First-principles data

PBEsol on HSE06 bands + spin-orbit coupling gives Sc2GaN3 in P-3m1 (-1% biaxial strain in the (0001) plane) an electron mobility averaged over all directions at room temperature of 403.1 cm2/V·s, a mean electron mobility in the plane of strain at room temperature of 413.9 cm2/V·s, a μe at room temperature (⊥ strained plane) of 381.5 cm2/V·s, a 300 K hole mobility μp, avg. over crystal directions of 190.5 cm2/V·s, a μp (∥ strained plane, avg., 300 K) of 94.89 cm2/V·s and a hole mobility μ⊥ at room temperature (perpendicular to the strain plane) of 381.8 cm2/V·s.
PBEsol on HSE06 bands + spin-orbit coupling predicts that BaInGeH in P3m1, trigonal has an electron mobility averaged over all directions at room temperature of 1826 cm2/V·s, an electron mobility in the ab plane at room temperature of 2499 cm2/V·s, an electron mobility (∥ c, 300 K) of 479.1 cm2/V·s, a 300 K hole mobility μp, avg. over crystal directions of 886.2 cm2/V·s, a hole mobility in the ab plane at room temperature of 1246 cm2/V·s and a c-axis μp at room temperature of 167.0 cm2/V·s.